DFT results

Q: What does r²SCAN+rVV10 give for a top In atom (originally bonded to 5 O) carrying 3 dmae (the surface has 3 H on its O atoms; dmae = 2-dimethylaminoethoxide) on bare bixbyite-type In₂O₃(111) (in-plane supercell area: 1.78 nm2) (remark: a state may be metastable; crowded by its periodic images)?
A: The Bader charge of the In atom is 1.97 e, the total Bader charge of the ligands is -1.80 e, the outward displacement of the In atom is 1.00 Å, the length of the In atom's shortest bond to the surface is 2.15 Å and the number of the In atom's remaining bonds to the surface is 3.